Computed values

When the potassium silver manganese fluoride KAgMnF$_4$ (No. 123) is calculated with PBE+U, the maximum atom-resolved spin moment is 4.650 Bohr magnetons. We ran HSE06 on the manganese hafnium fluoride MnHfF$_6$ (No. 225) (UUDD spin arrangement) and found that its maximum atom-resolved spin moment is 4.667 Bohr magnetons and its energy difference ΔE with respect to the FM-initialised solution is -1.085 meV per Mn atom. When the strontium cobalt indium fluoride SrCoInF$_7$ (No. 15) is calculated with r²SCAN, the maximum atom-resolved spin moment is 2.750 Bohr magnetons. When MnAl2Ge (Cmcm) (spins alternating (001) planes) is calculated with PBEsol, the maximum atom-resolved spin moment is 0.712 Bohr magnetons and the ΔE vs. FM start is -3.43 meV per Mn atom.